Calculated properties

## ThCeSr₂N₄ in P2/m
r²SCAN results
5d orbital population per Ce atom (occupied states): 1.8
Ce 5d-band center vs. VBM (occupied states): -1.85 eV
4f orbital population per Ce atom (occupied states): 0.9
Ce 4f-band center vs. VBM (occupied states): -0.88 eV
6d orbital population per Th atom (occupied states): 1.8
Th 6d-band center vs. VBM (occupied states): -1.91 eV

## Co2O(CO3)2 in C2
r2SCAN+U results
⟨q_Bader⟩(Co): 1.73 e
⟨q_Bader⟩(C): 2.39 e
⟨q_Bader⟩(O): -1.18 e

## Ga₆RhRuBa₂ in Immm
r²SCAN results
theoretical density: 6.64 g/cm³

## HfTe in I4₁md
r²SCAN results
Hf–Te nearest-neighbor distance: 2.89 Å

## VMoCr2 in F-43m
r2SCAN + spin-orbit coupling results
μ_orb of V (spins ∥ a): -0.019 Bohr magnetons
μ_orb of Mo (spins ∥ a): -0.009 Bohr magnetons

## CrBeKS₃ in Cmcm
r²SCAN results
volume per atom: 19.5 Å^3/atom

## chalcopyrite MgGeAs₂
HSE results
calculated electronic band gap: 1.51 eV

## RhZnNaF₆ in P-31c
r²SCAN results
average volume of sodium atoms by Bader partitioning: 8.3 Å³
average volume of zinc atoms by Bader partitioning: 8.8 Å³
average volume of rhodium atoms by Bader partitioning: 12.1 Å³
average volume of fluorine atoms by Bader partitioning: 14.5 Å³

## Ga₄In₂Zn₃ in Fmmm
r²SCAN results
distance between nearest zinc atoms: 2.42 Å
distance between nearest gallium atoms: 2.67 Å
Zn–In nearest-neighbor distance: 2.89 Å

## Mg₈Sb in I4/mmm
r²SCAN results
ρλ along the worst axis: 13.9 ×10⁻¹⁶ Ω m²

## CH₅S in Cc
r2SCAN+rVV10 results
volume per atom: 11.1 Å^3/atom

## NpNa₂K₂O₄ in C2/m
r2SCAN+U results
E_f: -2.22 eV atom⁻¹